Computed values

* Pd$_2$Ni$_2$SiGe$_3$ in Pm, 1 + 1 superlattice: WC (remark: doubtful: it includes the strain energy of another functional's geometry) energy of formation -0.44 eV per atom
* Nb$_2$CN in Pmm2: MACE-MPA-0 (machine-learned potential) energy of formation -0.62 eV per atom
* ordered W$_{0.5}$Mo$_{0.5}$Co$_3$ in P$\bar{6}$m2: SevenNet-0 (machine-learned potential) energy of formation -0.14 eV per atom
* TiW2 in Fmmm: r2SCAN+rVV10 (remark: doubtful: it includes the strain energy of another functional's geometry) energy of formation -0.01 eV per atom